Relaxed structures from a DFT study of interstitial O near the interface of Al2O3 on Ge(001)

They can include metastable forms and reference structures, such as a clean host or a free molecule. Learned potentials proposed many of the starting structures, and made any amorphous part.

A periodic cell (Al52Ge96H4O91), relaxed in HSE06:
243
Lattice="11.3521 0 0 0 11.3521 0 0.9681 0.4424 29.8057" pbc="T T T"
O 4.091 2.073 0.036
O 6.446 0.157 0.056
O 8.586 8.582 0.093
Ge 5.165 10.369 0.605
Ge 2.409 1.597 0.675
Ge 1.369 6.308 0.736
Ge 7.46 1.425 0.789
Ge 10.842 4.661 0.809
Ge 7.582 7.22 0.82
Ge 9.95 9.559 0.861
Ge 0.66 2.901 2
Ge 5.929 3.044 2.033
Ge 3.438 5.427 1.967
Ge 9.026 5.655 2.115
Ge 0.421 8.292 2.055
Ge 6.035 8.599 2.084
Ge 3.457 11.321 2.104
Ge 8.901 11.351 2.232
Ge 10.498 1.448 3.396
Ge 4.604 7.091 3.401
Ge 1.854 9.889 3.358
Ge 4.723 1.492 3.543
Ge 7.503 4.274 3.466
Ge 1.953 4.273 3.563
Ge 10.319 7.115 3.612
Ge 7.487 9.914 3.594
Ge 8.996 2.847 4.834
Ge 0.424 5.662 4.929
Ge 6.105 5.754 4.86
Ge 3.216 8.511 4.865
Ge 0.489 11.35 4.85
Ge 3.281 2.836 4.991
Ge 8.92 8.543 5.008
Ge 6.106 11.396 4.955
Ge 7.56 1.463 6.311
Ge 4.704 4.32 6.311
Ge 10.343 4.269 6.32
Ge 1.813 7.119 6.326
Ge 4.634 9.962 6.289
Ge 10.374 9.996 6.315
Ge 1.837 1.423 6.351
Ge 7.475 7.129 6.365
Ge 0.394 2.863 7.737
Ge 6.112 2.893 7.717
Ge 3.253 5.714 7.727
Ge 8.92 5.7 7.729
Ge 0.395 8.551 7.736
Ge 6.05 8.579 7.732
Ge 3.255 11.368 7.746
Ge 8.953 11.405 7.746
Ge 4.669 1.472 9.141
Ge 1.808 4.309 9.145
Ge 7.508 4.306 9.146
Ge 4.628 7.17 9.136
Ge 1.802 9.984 9.131
Ge 7.478 10.001 9.145
Ge 10.328 1.488 9.173
Ge 10.306 7.142 9.16
Ge 6.074 5.755 10.499
Ge 3.185 8.57 10.538
Ge 0.414 11.423 10.537
Ge 3.192 2.857 10.554
Ge 8.889 2.895 10.579
Ge 0.391 5.739 10.579
Ge 8.87 8.57 10.569
Ge 6.099 11.449 10.587
Ge 4.637 4.338 11.852
Ge 4.58 10.026 11.902
Ge 10.3 10.058 11.904
Ge 1.766 1.464 12.038
Ge 10.327 4.289 11.982
Ge 1.765 7.218 12.008
Ge 7.418 7.155 11.988
Ge 7.506 1.513 12.059
Ge 5.99 2.993 13.348
Ge 3.24 5.727 13.273
Ge 8.895 5.729 13.349
Ge 5.93 8.619 13.326
Ge 11.678 8.72 13.377
Ge 3.207 11.381 13.425
Ge 9.027 11.467 13.432
Ge 11.618 2.811 13.477
Ge 1.846 4.28 14.649
Ge 7.408 10.071 14.603
Ge 10.226 7.279 14.71
Ge 4.681 1.465 14.769
Ge 7.481 4.32 14.798
Ge 4.504 7.182 14.768
Ge 1.673 10.137 14.931
Ge 10.155 1.607 15.152
Ge 11.805 5.855 15.837
Ge 6.511 0.484 15.982
Ge 6.28 6.051 16.013
Ge 8.578 8.557 16.045
Ge 3.119 2.771 16.131
Ge 2.791 8.34 16.152
Ge 7.951 2.489 16.371
Ge 0.577 0.44 16.562
O 7.465 7.247 16.688
O 1.515 7.053 16.82
H 11.085 5.169 17.013
O 1.754 1.917 17.1
O 6.361 3.192 17.372
O 9.089 9.503 17.388
H 6.047 11.472 17.376
O 3.572 9.122 17.463
O 3.561 3.56 17.658
O 5.766 5.87 17.734
O 8.687 2.367 18.051
O 11.674 11.019 18.077
O 6.452 9.176 18.192
Al 5.218 4.244 18.398
Al 6.573 7.376 18.544
Al 1.797 3.174 18.566
Al 0.958 6.774 18.572
Al 4.761 9.2 18.682
O 1.653 5.108 18.788
Al 7.014 2.448 18.949
O 11.364 3.087 18.991
Al 8.315 9.399 18.983
O 5.745 1.31 19.164
O 1.211 8.347 19.164
O 10.714 6.23 19.317
O 8.11 7.604 19.381
Al 11.651 9.8 19.364
Al 9.817 2.253 19.547
O 5.034 7.713 19.578
O 6.568 3.966 19.759
O 4.325 4.798 19.822
O 10.022 9.198 19.835
O 4.413 10.446 19.883
Al 11.143 4.604 20.028
O 7.666 10.689 20.029
O 2.44 3.046 20.218
Al 5.985 11.331 20.163
O 8.061 1.92 20.319
Al 2.665 4.959 20.308
Al 9.752 7.467 20.302
O 10.188 0.75 20.591
O 9.701 3.776 20.682
O 1.302 10.741 20.674
O 2.905 6.62 21.041
Al 3.048 10.545 21.034
Al 5.559 4.458 21.139
O 1.016 5 21.258
Al 4.472 7.542 21.262
Al 8.44 0.371 21.355
Al 11.562 0.469 21.641
Al 8.303 3.169 21.571
O 5.599 6.163 21.681
O 11.129 7.428 21.703
O 8.728 7.016 21.784
Al 2.649 2.438 21.863
Al 1.351 6.646 21.892
O 3.453 9.068 21.95
O 6.224 11.602 21.926
O 3.398 0.715 21.978
O 4.48 3.338 22.06
O 6.213 8.567 22.067
Al 7.021 7.025 22.233
O 0.908 1.926 22.311
O 7.157 4.206 22.372
O 8.619 1.737 22.591
O 8.421 10.412 22.688
Al 4.877 0.688 22.986
Al 9.978 7.176 23.016
Al 6.703 9.899 23.102
O 11.212 10.946 23.155
O 2.492 3.284 23.506
O 1.723 6.688 23.54
Al 3.796 9.19 23.694
Al 4.209 3.502 23.797
O 5.07 10.474 23.809
O 7.311 6.462 23.889
Al 0.8 2.719 24.021
Al 9.689 10.337 23.964
Al 7.037 4.615 24.122
O 9.89 8.534 24.136
O 10.337 5.854 24.15
O 4.439 7.705 24.188
O 4.805 1.884 24.292
Al 8.729 1.895 24.299
O 10.195 2.909 24.36
O 5.209 4.792 24.547
O 2.545 10.11 24.621
Al 0.982 10.977 24.564
Al 12.075 5.995 24.673
O 7.28 2.836 24.761
O 7.062 9.133 24.824
O 8.953 11.637 25.012
O 1.231 1.299 25.066
O 12.03 4.29 25.146
Al 9.935 4.44 25.292
Al 4.768 6.447 25.269
Al 7.557 7.463 25.31
O 8.177 4.831 25.599
O 11.139 10.131 25.564
Al 10.57 8.345 25.87
Al 5.182 1.416 25.98
O 11.887 7.15 25.991
O 6.543 11.698 26.178
O 3.372 6.116 26.283
O 6.228 6.826 26.342
Al 6.399 9.948 26.293
O 8.93 7.666 26.376
Al 3.195 10.233 26.358
O 3.68 0.669 26.453
Al 7.401 3.476 26.523
O 2.615 3.213 26.613
Al 2.049 1.523 26.77
Al 8.345 11.696 26.762
Al 12.054 3.871 26.932
O 4.822 9.593 26.899
O 5.679 2.852 26.962
O 10.273 4.004 26.997
O 2.632 8.655 26.973
O 8.389 2.151 27.067
Al 1.926 7.054 27.152
O 1.645 11.062 27.208
Al 3.063 4.723 27.286
O 7.872 9.96 27.358
Al 11.228 10.581 27.434
O 11.875 2.223 27.552
O 1.44 5.305 27.643
O 10.62 8.928 27.598
O 9.951 11.758 27.58
Al 10.064 2.26 27.827
Al 8.917 8.626 27.955
Al 6.473 6.567 28.125
O 6.788 4.715 28.181
Al 3.92 8.545 28.34
Ge 5.413 3.637 28.563
O 4.077 4.687 28.646
O 5.25 7.519 28.825
O 2.557 7.279 28.883
O 8.004 7.32 28.884
Al 2.16 10.987 28.974
O 2.601 1.313 29.085
H 5.667 10.317 29.066
H 11.165 4.733 29.297
O 11.793 10.668 29.279
O 3.353 9.866 29.372
O 9.582 2.551 29.507

A periodic cell (Al52Ge96H4O90), relaxed in r2SCAN:
242
Lattice="11.3521 0 0 0 11.3521 0 0.9681 0.4424 29.8057" pbc="T T T"
O 8.532 8.658 0.082
Ge 2.124 1.992 0.404
Ge 5.091 10.532 0.488
Ge 7.504 1.465 0.777
Ge 10.65 4.847 0.778
Ge 1.256 6.395 0.808
Ge 7.463 7.344 0.829
Ge 9.914 9.605 0.859
Ge 3.422 0.374 1.858
Ge 0.395 3.023 1.928
Ge 3.347 5.496 1.921
Ge 5.977 3.112 1.969
Ge 5.868 8.73 2.018
Ge 8.909 5.829 2.146
Ge 0.373 8.405 2.081
Ge 8.854 11.369 2.229
Ge 1.835 10.133 3.199
Ge 10.372 1.53 3.391
Ge 4.483 7.182 3.352
Ge 4.697 1.645 3.487
Ge 1.835 4.33 3.481
Ge 7.43 4.396 3.46
Ge 7.374 9.976 3.549
Ge 10.258 7.232 3.629
Ge 0.438 0.111 4.798
Ge 8.906 2.948 4.826
Ge 6.006 5.865 4.828
Ge 3.137 8.679 4.768
Ge 6.022 0.129 4.908
Ge 3.196 2.934 4.931
Ge 0.355 5.735 4.9
Ge 8.828 8.64 4.995
Ge 1.746 7.243 6.246
Ge 1.786 1.51 6.316
Ge 7.472 1.55 6.278
Ge 4.613 4.417 6.268
Ge 10.281 4.351 6.304
Ge 7.4 7.206 6.344
Ge 4.564 10.051 6.255
Ge 10.308 10.1 6.267
Ge 8.887 0.145 7.711
Ge 0.341 2.941 7.71
Ge 6.026 2.98 7.682
Ge 3.18 5.828 7.675
Ge 8.852 5.776 7.708
Ge 0.321 8.636 7.69
Ge 5.983 8.661 7.705
Ge 3.189 11.445 7.72
Ge 4.608 1.541 9.115
Ge 10.277 1.559 9.144
Ge 1.756 4.396 9.106
Ge 7.445 4.369 9.117
Ge 4.572 7.242 9.108
Ge 10.25 7.215 9.13
Ge 1.741 10.048 9.099
Ge 7.427 10.074 9.112
Ge 3.139 2.933 10.524
Ge 6.018 5.818 10.474
Ge 3.131 8.634 10.512
Ge 8.819 8.64 10.543
Ge 0.356 11.482 10.512
Ge 6.047 0.161 10.559
Ge 8.838 2.958 10.553
Ge 11.689 5.806 10.553
Ge 4.595 4.392 11.834
Ge 4.539 10.077 11.878
Ge 10.257 10.11 11.893
Ge 1.72 1.518 12.008
Ge 7.467 1.561 12.033
Ge 10.283 4.344 11.959
Ge 7.376 7.208 11.96
Ge 1.726 7.268 11.983
Ge 5.959 3.04 13.322
Ge 3.2 5.773 13.259
Ge 8.852 5.777 13.329
Ge 5.892 8.665 13.306
Ge 11.644 8.762 13.359
Ge 3.166 11.428 13.399
Ge 8.979 11.511 13.424
Ge 11.58 2.858 13.46
Ge 1.823 4.31 14.638
Ge 7.374 10.094 14.599
Ge 4.666 1.492 14.736
Ge 10.208 7.306 14.691
Ge 7.47 4.332 14.782
Ge 4.486 7.212 14.755
Ge 1.651 10.16 14.918
Ge 10.139 1.634 15.151
Ge 11.778 5.873 15.825
Ge 6.472 0.496 15.98
Ge 6.267 6.061 15.986
Ge 8.567 8.581 16.027
Ge 3.116 2.792 16.108
Ge 2.777 8.361 16.146
Ge 7.938 2.486 16.376
Ge 0.568 0.446 16.566
O 7.464 7.25 16.673
O 1.501 7.056 16.821
H 11.053 5.18 16.992
O 1.764 1.92 17.091
O 6.375 3.152 17.374
O 9.096 9.518 17.375
H 5.977 11.521 17.377
O 3.568 9.139 17.46
O 3.582 3.553 17.648
O 5.774 5.855 17.715
O 8.699 2.33 18.061
O 11.698 11.016 18.088
O 6.464 9.17 18.185
Al 5.239 4.231 18.392
Al 6.59 7.362 18.528
Al 1.82 3.15 18.569
Al 0.986 6.756 18.58
Al 4.771 9.186 18.676
O 1.677 5.085 18.796
Al 7.036 2.418 18.972
O 11.389 3.06 18.993
Al 8.336 9.387 18.979
O 5.759 1.286 19.205
O 1.254 8.329 19.178
O 10.74 6.207 19.323
O 8.129 7.588 19.371
Al 11.684 9.783 19.373
Al 9.846 2.218 19.55
O 5.047 7.687 19.56
O 6.596 3.955 19.738
O 4.35 4.77 19.823
O 10.049 9.176 19.823
O 4.434 10.406 19.909
Al 11.171 4.579 20.041
O 7.688 10.661 20.044
O 2.47 3.011 20.223
Al 6.003 11.296 20.198
O 8.087 1.89 20.343
Al 2.692 4.926 20.322
Al 9.777 7.447 20.301
O 10.223 0.708 20.591
O 9.739 3.742 20.698
O 1.332 10.703 20.69
Al 5.597 4.422 21.137
O 2.939 6.584 21.053
Al 3.072 10.488 21.068
Al 4.508 7.504 21.249
O 1.043 4.974 21.276
Al 8.489 0.326 21.371
Al 8.36 3.124 21.603
Al 11.592 0.432 21.66
O 5.634 6.128 21.676
O 11.166 7.408 21.706
O 8.765 6.985 21.778
Al 2.693 2.397 21.872
Al 1.387 6.627 21.908
O 3.424 0.661 22.006
O 3.485 9.002 21.979
O 6.247 11.538 21.97
O 4.525 3.305 22.068
O 6.229 8.523 22.082
Al 7.058 6.987 22.235
O 0.941 1.891 22.322
O 7.203 4.181 22.359
O 8.687 1.687 22.611
O 8.469 10.354 22.694
Al 4.89 0.607 23.035
Al 10.017 7.131 23.021
Al 6.739 9.859 23.114
O 11.243 10.892 23.167
O 2.541 3.239 23.515
O 1.749 6.689 23.565
Al 3.82 9.081 23.733
Al 4.263 3.456 23.819
O 5.087 10.386 23.846
O 7.374 6.433 23.888
Al 0.856 2.667 24.044
Al 9.724 10.277 23.995
Al 7.092 4.585 24.111
O 10.384 5.802 24.158
O 9.952 8.468 24.166
O 4.831 1.826 24.311
Al 8.771 1.86 24.325
O 4.419 7.605 24.32
O 10.245 2.87 24.4
O 5.276 4.75 24.56
O 2.563 10.009 24.641
Al 1.022 10.908 24.573
O 7.315 2.812 24.735
Al 12.115 5.938 24.68
O 7.131 9.1 24.822
O 8.987 11.595 25.029
O 1.281 1.226 25.075
O 12.12 4.245 25.158
Al 9.966 4.405 25.327
Al 7.647 7.433 25.313
Al 4.847 6.355 25.39
O 8.216 4.801 25.605
O 11.169 10.073 25.584
Al 10.668 8.265 25.919
Al 5.197 1.366 26.007
O 11.971 7.007 26.084
O 6.572 11.65 26.186
Al 6.443 9.893 26.298
O 6.321 6.856 26.361
O 9.015 7.617 26.4
Al 3.24 10.112 26.372
O 3.717 0.549 26.45
Al 7.349 3.471 26.512
O 2.679 3.103 26.6
O 3.653 5.886 26.617
Al 2.105 1.422 26.795
Al 8.361 11.681 26.776
Al 12.163 3.804 26.929
O 2.747 8.48 26.945
O 8.413 2.162 27.047
O 5.662 2.806 26.954
O 10.371 4.002 27.02
O 4.888 9.525 26.96
Al 2.055 6.864 27.233
O 1.684 10.935 27.219
O 7.917 9.925 27.361
Al 11.246 10.556 27.447
O 11.908 2.153 27.535
Al 3.247 4.426 27.541
O 10.689 8.886 27.645
O 9.966 11.738 27.598
Al 10.098 2.258 27.808
O 1.617 5.124 27.793
Al 8.966 8.602 27.963
O 6.705 4.713 28.067
Al 6.51 6.515 28.125
Al 3.969 8.468 28.366
Ge 5.84 3.226 28.84
O 2.547 7.264 28.947
O 8.01 7.326 28.892
O 5.243 7.382 28.88
H 5.637 10.497 28.925
O 2.632 1.28 28.957
Al 2.189 10.937 28.984
O 3.934 3.756 29.08
H 11.006 5.006 29.227
O 11.807 10.711 29.305
O 3.387 9.814 29.377
O 9.636 2.586 29.497
O 7.454 0.665 29.788

A periodic cell (Al104Ge192H8O181), relaxed in HSE06:
485
Lattice="11.3521 11.3521 0 -11.3521 11.3521 0 0.9681 0.4424 29.8057" pbc="T T T"
O 8.567 8.689 0.093
O -2.879 8.799 0.086
Ge 2.012 2.36 0.281
Ge 5.042 10.508 0.452
Ge 2.08 13.293 0.53
Ge -6.907 15.45 0.473
Ge 4.403 15.576 0.487
O -7.568 13.404 0.62
Ge 7.483 12.746 0.679
Ge -3.867 12.887 0.672
Ge -0.783 4.902 0.775
Ge 1.101 6.528 0.775
Ge -4.039 7.605 0.835
Ge -0.713 16.185 0.753
Ge 1.112 17.869 0.811
Ge -3.859 18.751 0.823
Ge -1.478 9.705 0.867
Ge -1.44 21.016 0.868
Ge 3.119 5.688 1.905
Ge 3.363 11.617 1.893
Ge 5.993 14.264 1.918
Ge 0.343 3.079 2.006
Ge 5.88 8.756 2.007
Ge -5.273 14.346 2.032
Ge 0.328 14.349 1.959
Ge 3.106 17.068 1.99
Ge -2.577 5.926 2.103
Ge 0.264 8.455 2.052
Ge -7.369 10.716 2.101
Ge -2.464 17.157 2.114
Ge 0.277 19.771 2.086
Ge -2.618 11.408 2.15
Ge 8.813 11.386 2.168
Ge -5.654 8.851 2.289
Ge 1.781 10.082 3.223
Ge 4.505 7.194 3.324
Ge -9.478 9.91 3.275
Ge -0.984 1.47 3.375
Ge -3.971 4.361 3.37
Ge -6.575 12.729 3.431
Ge -1.066 12.852 3.384
Ge 1.854 4.302 3.497
Ge -6.838 7.101 3.49
Ge 7.384 9.98 3.548
Ge 4.656 12.911 3.49
Ge 1.788 15.627 3.488
Ge -3.909 15.739 3.473
Ge -1.123 7.203 3.616
Ge -3.939 9.997 3.642
Ge -1.133 18.542 3.632
Ge -2.475 2.924 4.762
Ge 3.123 8.636 4.757
Ge -10.873 11.407 4.76
Ge 0.384 11.443 4.783
Ge -8.098 14.147 4.816
Ge -2.471 14.285 4.85
Ge -5.37 17.177 4.809
Ge -5.349 5.731 4.872
Ge 0.361 5.713 4.879
Ge -8.228 8.536 4.903
Ge 6.016 11.459 4.91
Ge 3.197 14.259 4.921
Ge 0.351 17.065 4.901
Ge -2.504 8.604 5.014
Ge -5.268 11.468 5.034
Ge -2.542 19.969 4.982
Ge 1.743 7.209 6.245
Ge 4.555 10.018 6.237
Ge -6.741 15.677 6.211
Ge -1.027 21.405 6.243
Ge -1.087 4.317 6.254
Ge -3.953 7.157 6.332
Ge -6.771 9.996 6.284
Ge -1.04 10.067 6.292
Ge -9.545 12.821 6.275
Ge 1.763 12.834 6.29
Ge 7.474 12.878 6.264
Ge -1.074 15.677 6.302
Ge 4.599 15.691 6.318
Ge -3.971 18.532 6.327
Ge 1.719 18.502 6.339
Ge -3.843 12.897 6.364
Ge 3.181 5.757 7.635
Ge 0.338 2.908 7.663
Ge -2.493 5.736 7.696
Ge -5.363 8.604 7.723
Ge 0.333 8.605 7.699
Ge 5.969 8.631 7.696
Ge -8.159 11.408 7.717
Ge 3.178 11.416 7.7
Ge 8.9 11.465 7.682
Ge -5.329 14.315 7.706
Ge 0.339 14.269 7.712
Ge 6.034 14.273 7.706
Ge -2.509 17.105 7.698
Ge 3.18 17.107 7.731
Ge 0.306 19.955 7.714
Ge -2.44 11.463 7.752
Ge -1.066 1.528 9.121
Ge -3.901 4.335 9.117
Ge 1.749 4.356 9.08
Ge -1.098 7.179 9.123
Ge 4.566 7.189 9.084
Ge -3.919 10.033 9.119
Ge 1.748 10.019 9.104
Ge 7.43 10.045 9.092
Ge 4.604 12.844 9.119
Ge -6.747 12.864 9.116
Ge -3.908 15.707 9.127
Ge 1.751 15.692 9.139
Ge -1.119 18.538 9.139
Ge 4.576 18.549 9.131
Ge 1.739 21.372 9.104
Ge -1.054 12.884 9.166
Ge 0.346 5.773 10.544
Ge 3.136 8.592 10.507
Ge 0.375 11.456 10.531
Ge 3.145 14.238 10.544
Ge -8.22 14.257 10.519
Ge 8.851 14.277 10.549
Ge 6.031 17.133 10.489
Ge -5.333 17.153 10.482
Ge -2.544 19.967 10.549
Ge 3.13 19.957 10.522
Ge 0.357 22.813 10.513
Ge -2.526 8.603 10.551
Ge -5.305 11.479 10.562
Ge 6.051 11.471 10.56
Ge -2.51 14.287 10.56
Ge 0.334 17.132 10.561
Ge -6.76 15.717 11.828
Ge 4.603 15.707 11.842
Ge 4.546 10.037 11.878
Ge -6.812 10.051 11.883
Ge -1.091 10.081 11.893
Ge 10.253 10.088 11.888
Ge -1.056 4.317 11.953
Ge -3.968 7.181 11.973
Ge 1.727 7.236 11.986
Ge 7.371 7.192 11.975
Ge 1.734 12.838 12.032
Ge -9.631 12.85 12.009
Ge -3.884 12.883 12.033
Ge 7.472 12.88 12.029
Ge -1.063 15.673 11.966
Ge 1.723 18.592 11.995
Ge 3.207 5.745 13.267
Ge -2.479 5.753 13.333
Ge -5.461 8.636 13.314
Ge 5.887 8.637 13.327
Ge -5.389 14.372 13.323
Ge 5.973 14.366 13.333
Ge -2.489 17.111 13.334
Ge 3.208 17.095 13.267
Ge 0.297 8.744 13.366
Ge -8.186 11.405 13.404
Ge 3.179 11.391 13.413
Ge -2.368 11.482 13.428
Ge 8.982 11.482 13.431
Ge 0.291 20.102 13.365
Ge 0.238 2.845 13.467
Ge 0.239 14.196 13.472
Ge -3.983 10.077 14.6
Ge 7.37 10.078 14.608
Ge 1.822 4.296 14.651
Ge -1.147 7.297 14.698
Ge -6.688 12.83 14.732
Ge 4.672 12.823 14.741
Ge 1.824 15.647 14.655
Ge -1.149 18.652 14.696
Ge 4.491 7.18 14.769
Ge -3.871 15.665 14.783
Ge 7.49 15.666 14.787
Ge 4.493 18.535 14.763
Ge 1.664 10.132 14.926
Ge 1.659 21.491 14.923
Ge -1.211 12.969 15.147
Ge 10.141 12.972 15.144
Ge 0.433 5.875 15.838
Ge 0.434 17.23 15.835
Ge -5.069 6.044 16.002
Ge 6.285 6.043 16.003
Ge -2.791 8.57 16.042
Ge 8.563 8.565 16.045
Ge -4.887 11.83 15.981
Ge 6.472 11.829 15.993
Ge -8.237 14.127 16.116
Ge 3.119 14.126 16.121
Ge 2.791 8.34 16.163
Ge 2.792 19.696 16.157
Ge -3.425 13.82 16.387
Ge 7.929 13.824 16.391
Ge 0.581 0.434 16.568
Ge 0.584 11.785 16.569
O -3.888 7.245 16.679
O 7.472 7.235 16.681
O 1.509 7.054 16.826
O 1.513 18.406 16.823
H -0.289 5.189 17.013
H -0.288 16.548 17.013
O 1.77 1.905 17.094
O 1.775 13.253 17.098
O -2.253 9.494 17.387
O 9.104 9.484 17.392
H -5.397 11.463 17.36
H 5.966 11.464 17.373
O -4.97 14.492 17.372
O 6.382 14.5 17.375
O -7.759 9.11 17.466
O 3.591 9.109 17.47
O 3.585 3.541 17.646
O 5.792 5.841 17.724
O 3.586 14.893 17.653
O 5.788 17.198 17.724
O 0.353 10.992 18.077
O -2.648 13.677 18.055
O 8.705 13.682 18.056
O 0.351 22.346 18.077
O 6.479 9.145 18.199
O -4.877 9.156 18.206
Al -6.107 15.572 18.396
Al 5.246 15.576 18.403
Al -4.754 7.353 18.546
Al 1.83 3.153 18.568
Al 0.981 6.755 18.586
Al 6.598 7.345 18.552
Al 1.839 14.501 18.575
Al 0.983 18.107 18.584
Al -6.569 9.175 18.691
Al 4.787 9.173 18.689
O 1.68 5.089 18.797
O 1.682 16.44 18.803
O 0.047 3.063 18.977
Al -3.005 9.37 18.991
Al 8.345 9.362 18.993
Al -4.312 13.755 18.972
Al 7.042 13.764 18.975
O 0.055 14.414 18.98
O 1.247 8.323 19.182
O -5.569 12.608 19.194
O 5.779 12.622 19.198
O 1.251 19.676 19.175
O -0.611 6.204 19.327
O -0.607 17.558 19.326
O -3.214 7.576 19.383
Al 0.335 9.78 19.379
O -3.217 18.921 19.397
Al 0.332 21.128 19.374
Al -1.492 13.58 19.535
Al 9.856 13.575 19.538
O -6.293 7.679 19.577
O 5.058 7.679 19.576
O -4.768 15.287 19.73
O 6.589 15.297 19.735
O 4.356 4.789 19.815
O -1.297 9.165 19.837
O 4.358 16.136 19.827
O -1.297 20.512 19.839
O -6.905 10.393 19.923
O 4.451 10.4 19.912
Al -0.166 4.577 20.026
O -3.646 10.656 20.048
O 7.699 10.654 20.038
Al -0.159 15.932 20.026
O 2.482 3.018 20.214
Al -5.331 11.285 20.207
Al 6.019 11.294 20.204
O 2.486 14.371 20.225
Al 2.7 4.931 20.321
Al -1.576 7.437 20.321
O -3.252 13.242 20.339
O 8.099 13.242 20.337
Al 2.7 16.282 20.327
Al -1.571 18.784 20.329
O 10.247 12.05 20.549
O -1.095 12.061 20.552
O -1.598 3.736 20.678
O 1.351 10.706 20.686
O -1.6 15.098 20.665
O 1.346 22.046 20.687
O 2.939 6.583 21.07
Al -8.267 10.48 21.079
Al 3.091 10.492 21.07
Al -5.747 15.789 21.127
Al 5.61 15.787 21.136
O 2.941 17.934 21.074
O 1.05 4.968 21.266
Al 4.512 7.504 21.264
Al -2.815 11.679 21.343
Al 8.522 11.665 21.34
O 1.052 16.321 21.273
Al 4.51 18.856 21.262
Al 0.264 11.805 21.645
Al 11.605 11.789 21.637
Al -2.966 14.484 21.589
Al 8.386 14.473 21.598
O 5.641 6.133 21.691
O -0.208 7.377 21.716
O 5.636 17.487 21.7
O -0.197 18.728 21.714
O -2.605 6.999 21.808
O -2.584 18.333 21.822
Al 2.706 2.399 21.858
Al 1.377 6.613 21.91
Al 2.717 13.75 21.87
Al 1.384 17.966 21.918
O -7.855 8.999 22.003
O 3.501 9.009 21.986
O -5.107 11.529 21.978
O 6.259 11.531 21.973
O -7.922 12.016 21.997
O 3.447 12.018 21.997
O -6.82 14.673 22.044
O -5.13 8.525 22.115
O 6.236 8.517 22.097
O 4.561 14.655 22.062
O 0.947 1.899 22.294
Al -4.303 6.994 22.282
Al 7.061 6.985 22.273
O 0.965 13.254 22.32
O -4.112 15.574 22.323
O 7.25 15.577 22.33
O -2.547 13.045 22.561
O 8.777 13.018 22.56
O 8.481 10.336 22.666
O -2.875 10.364 22.674
Al -1.351 7.134 23.043
Al -6.464 11.966 23.038
Al 4.906 11.97 23.041
Al -4.614 9.888 23.105
Al 6.746 9.865 23.105
O -0.091 10.907 23.148
O 11.257 10.891 23.144
Al -1.32 18.466 23.054
O 2.547 3.253 23.483
O 2.569 14.614 23.489
O 1.706 6.684 23.567
O 1.702 18.067 23.577
Al 3.84 9.103 23.738
Al -7.514 9.084 23.76
O 5.107 10.397 23.849
Al -7.084 14.832 23.787
Al 4.287 14.815 23.808
Al 9.742 10.251 23.949
O -6.263 10.399 23.854
O -3.983 17.795 23.943
Al 0.852 2.707 23.999
O -3.992 6.458 23.952
Al -1.61 10.284 23.955
Al 0.892 14.065 24.046
Al -4.262 15.945 24.085
Al 7.084 15.948 24.087
O -1.022 5.809 24.2
O -1.396 8.49 24.162
O -0.971 17.16 24.236
O -1.351 19.821 24.173
O 4.44 7.632 24.328
O -6.532 13.205 24.275
Al -2.486 13.216 24.272
O 4.814 13.183 24.306
Al 8.831 13.177 24.271
O -1.098 2.89 24.376
O -1.057 14.274 24.412
O 4.411 18.968 24.396
O 7.345 14.111 24.549
O -6.077 16.139 24.505
O 5.281 16.134 24.522
Al 1.028 22.272 24.546
O -8.774 10.049 24.639
O 2.578 10.055 24.622
Al 1.03 10.94 24.559
O -3.981 14.135 24.552
Al 0.721 5.957 24.695
Al 0.775 17.298 24.728
O -4.249 9.143 24.837
O 7.117 9.103 24.834
O 1.272 1.254 25.017
O -2.326 11.599 24.98
O 9.014 11.557 24.978
O 0.779 4.256 25.12
O 1.307 12.611 25.05
O 0.878 15.612 25.177
Al -1.449 4.396 25.332
Al 4.875 6.377 25.384
Al 7.62 7.449 25.375
Al -3.752 7.491 25.368
Al -1.425 15.772 25.382
Al 4.88 17.704 25.436
O -3.222 4.709 25.639
O -0.164 10.099 25.574
O -0.125 21.423 25.587
O -3.203 16.082 25.652
Al -0.704 8.313 25.916
Al -0.644 19.618 25.931
Al -6.172 12.85 26.008
Al 5.173 12.821 26.045
O 0.598 7.078 26.054
O -4.773 11.759 26.137
O 0.675 18.361 26.139
O 6.565 11.714 26.167
Al -4.946 10.012 26.271
Al 6.403 9.961 26.264
Al -4.043 14.607 26.309
Al 7.296 14.584 26.3
O -2.36 7.678 26.412
Al -8.122 10.197 26.366
Al 3.229 10.188 26.351
O -7.66 12.002 26.418
O -2.32 18.982 26.398
O -5.043 6.901 26.471
O 6.312 6.853 26.462
O 3.71 11.957 26.464
O 2.679 3.167 26.626
O 3.65 6.001 26.593
Al -2.957 11.709 26.71
Al 8.384 11.656 26.712
Al -9.273 12.843 26.678
O 2.754 14.477 26.678
O 3.758 17.253 26.729
Al 2.107 12.822 26.759
O -5.673 14.323 26.794
O 5.664 14.32 26.811
Al 0.81 3.858 26.892
O 4.852 9.594 26.93
O -2.823 13.527 26.883
O 8.49 13.473 26.878
O -0.982 4.028 26.998
O 2.691 8.586 26.955
O -6.488 9.683 26.971
Al 0.906 15.225 26.955
O -0.904 15.44 27.036
O 2.754 19.91 26.974
Al 2.031 6.949 27.198
O -9.668 11.042 27.229
O 1.667 11.012 27.213
O 7.899 9.95 27.318
O -3.459 10.014 27.325
Al 2.148 18.23 27.28
Al -0.108 10.595 27.431
Al -0.09 21.925 27.431
O 0.56 2.192 27.48
Al 3.257 4.543 27.484
O 0.578 13.554 27.48
O -0.689 8.939 27.644
O 9.974 11.737 27.561
O -1.378 11.772 27.577
Al 3.439 15.732 27.634
O -0.668 20.266 27.641
O 1.583 5.219 27.685
Al 10.105 13.615 27.741
Al -1.21 13.656 27.754
Al 8.96 8.647 27.931
Al -2.414 8.705 27.946
O 1.765 16.478 27.875
Al 6.378 6.758 28.281
Al -5.006 6.857 28.279
Al 3.859 8.608 28.395
H -6.403 11.925 28.408
Al 3.884 20.048 28.434
O 2.492 7.336 28.925
O -3.423 7.538 28.919
H 5.585 10.433 28.91
O -5.05 16.471 28.9
O 6.212 16.578 28.886
O -3.373 18.802 28.901
O 5.196 7.722 29.016
Al 2.125 11.038 28.978
Al -9.231 11.124 29.002
O 2.578 12.715 29.007
O 2.534 18.739 28.984
O -6.133 7.836 29.068
O -8.759 12.786 29.108
O 3.656 4.232 29.184
H -0.345 4.943 29.217
H -0.341 16.343 29.195
O 0.412 10.772 29.297
O 0.422 22.124 29.298
O 3.299 9.924 29.423
O -8.019 10.038 29.416
O 9.573 13.93 29.403
O -1.698 13.983 29.426
O 3.955 15.122 29.379
O -4.158 12.423 29.57
O 7.316 12.056 29.708
Ge -5.9 12.219 29.794
